First-principles data

We ran r2SCAN+D3(BJ) on Bi2GeO5 [Cmc2_1] (biaxially strained by +1% in the (100) plane) and found that its computed band gap is 2.85 eV. In the lab, Bi2GeO5 (orthorhombic, Cmc21) shows an optical gap of 3.35 eV (powder, nanostructure, from absorption edge near 370 nm, nanosheet microflowers, UV-vis diffuse reflectance). When Si2H2Cl4 [P2_1/c] is calculated with PBE0-1/3, the computed band gap is 7.22 eV. When Ga3Al5As8 [Cm] (Cm order with 58% unlike pairs) is calculated with HSE06@PBE, the computed band gap is 1.84 eV. We ran TASK on TiNi2Si6 [P-3m1] (biaxially strained by -2% in the (0001) plane) and found that its computed band gap is 0.00 eV. When PtNiPb2O6 [R3] is calculated with mTASK (remark: doubtful: the gap is so narrow that the bands may be crossed or inverted), the computed band gap is 0.12 eV. When SrVS3 [Cmc2_1] is calculated with DFT-PBEsol, the computed band gap is 0.00 eV. When Hg2ZnSe2Te [I-4m2] is calculated with DFT-HSE06, the computed band gap is 0.35 eV. When C3H3N7S3 [P-1] (at 3 GPa) is calculated with HSE06+D3, the computed band gap is 1.34 eV.